Calculated properties

LiInO2 [I41/amd] by PBEsol (remark: without LO-TO splitting) => highest phonon wavenumber at q = 0 (without LO–TO splitting) 544 cm-1
purple plague (AuAl2) [Fm-3m, no. 225], (110) biaxial strain, ε = +0.8% by PBEsol => near-Fermi-level density of states (DOS, window half-width ≈ 0.2 eV) 0.306 states/eV per atom, Fermi-surface average of v_F 10.77 10⁵ m/s, orientationally averaged unscreened plasma frequency 7.647 eV, directionally averaged resistivity–mean free path product 9.991 10⁻¹⁶ Ω m², E_strained − E_unstrained 1.016 meV/atom, direction-averaged in-plane stress σ_ip (positive for tension) 1.187 GPa